First-principles data

At the RPBE//r2SCAN+rVV10 level, a neutral Bi atom on Si's site in hydrogen-covered silicon (001)-2×1 surface with its in-plane lattice parameter changed by +3.0% (surface supercell of 2.51 nm²) (remark: r2SCAN+rVV10 missed its lab check) shows an E(layer 6) − E(layer 9) of -0.01 eV and a ΔE_seg(9→1), site H lost to the gas phase as ½ H2, negative = favourable of -1.67 eV.

At the HSE06-D3(BJ)//r2SCAN+rVV10 level, a neutral Pb atom on Si's site in bare Si(001)-(2×1) surface, biaxial strain +3.0% (surface supercell of 2.51 nm²) (remark: r2SCAN+rVV10 missed its lab check) shows an E(layer 6) − E(layer 9) of -0.02 eV.

At the RPBE//r2SCAN+rVV10 level, a neutral Sb atom on Si's site in Br-covered Si(001)-2×1 (surface supercell of 2.36 nm²) (remark: r2SCAN+rVV10 missed its lab check) shows an E(layer 6) − E(layer 9) of 0.00 eV and a ΔE_seg(9→1), site Br lost to the gas phase as ½ Br2, negative = favourable of -0.46 eV.